{"formula": "O6 Pt1 Sr2 Ti1", "sg": "I4/m", "xc": "DFT (r2SCAN)", "remark": "doubtful: two programs disagree under PBEsol", "directionally averaged hole effective mass (harmonic mean) [m0]": 1.835}
{"formula": "stannite-type silver zinc tin sulfide", "case": "+1% biaxial strain in the (110) plane", "xc": "vdW-DF3-opt1", "V/N [Å^3/atom]": 22.7}
{"formula": "Mo1 S3 Se5 W3", "sg": "P3m1", "case": "+2% biaxial strain in the (0001) plane, other dimensions held", "xc": "PET-OMAD-S+D3(BJ) (machine-learned potential)", "remark": "without LO-TO splitting", "highest Γ-point phonon frequency [cm^-1]": 407}
{"formula": "cubic niobium-tin", "case": "+2% uniaxial strain along [111], other dimensions held", "xc": "DFT (PBEsol)", "lowest zone-center optical phonon frequency (negative if imaginary) [cm^-1]": 83.79}
{"formula": "kesterite-type copper zinc germanium sulfide", "case": "-1.5% biaxial strain in the (110) plane", "xc": "hybrid DFT (HSE06)", "V/N [Å^3/atom]": 18.6}
{"formula": "Bi1 In1 Rb2", "sg": "Cmcm", "xc": "SG4", "formation energy [eV atom⁻¹]": -0.13}
{"formula": "Hf1 Mo1 Ta1 W1", "sg": "Pmmm", "xc": "DFT (LDA)", "average DOS within approximately ±0.2 eV of the Fermi level [states/eV per atom]": 1.220, "average Fermi velocity [10⁵ m/s]": 5.088}
{"formula": "In3P2Sb", "sg": "Imm2", "xc": "DFT (r2SCAN)", "directionally averaged hole effective mass (harmonic mean) [m0]": 0.081}